HSE06-D3(BJ)//r2SCAN+rVV10 with a CCSD(T) cluster correction predicts that the reaction O-H* + BF3 → O-BF2* + HF (first ligand exchange) on α-cristobalite SiO2(101) with 4.9 single silanols per nm² (1.63 nm² cell) (remark: r2SCAN+rVV10 missed its lab check on barriers) has a forward barrier from the adsorbed state of 0.74 eV, a ΔE_TS (vs. separated reactants) of 0.11 eV, an E(TS) − E(adsorbed products) of 0.66 eV and an effective barrier with desorption included (largest climb from any state to a later one along the reaction path) of 0.74 eV.